Computed values

Compound & Symmetry & System & Theory & Remark & Result & measured \\
\hline
Al3B2P3Sb2 & R3m, no. 160 & - & PBEsol & - & mean atomic volume 19 Å^3/atom & - \\
BaSr2ZnSi2O8 & P-3m1 & - & PBEsol & - & frequency of the lowest Γ-point optical mode (negative values denote imaginary frequencies) -38.68 cm-1; mean clamped-ion dielectric constant 3.564; isotropically averaged refractive index n(λ → ∞) 1.888; extraordinary minus ordinary refractive index 0.050 & - \\
Rh4IrPtCu6 & Cm & - & HSE06 & - & mean atomic volume 13 Å^3/atom & - \\
In2O3 & R3m, no. 160 & - & HSE06 & - & computed electronic band gap 2.0 eV & In2O3 (phase not stated): optical gap = 3.7 eV (direct) \\
BeHgZnSe3 & Imm2, no. 44 & - & r2SCAN & - & electron effective mass 0.12 m₀ & - \\
ordered AlP0.6As0.4 & R3m, no. 160 & - & PET-OMat-S (machine-learned potential) & without LO-TO splitting & highest-frequency Γ mode without LO–TO splitting 455 cm-1 & - \\
Cu4TiTe4 & I-42m & at 2 GPa & r2SCAN & without LO-TO splitting & highest-frequency Γ mode without LO–TO splitting 289 cm-1 & - \\
BaIrSnO6 & P312, no. 149 & - & r2SCAN & not the ground state & crystallographic density Dx 6.354 g/cm3; average nearest-neighbor distance ⟨dNN⟩ 2.035 Å; lattice parameter a 5.351 Å; c 5.736 Å; mean Sn-site bond distance (CN = 6) 2.072 Å & - \\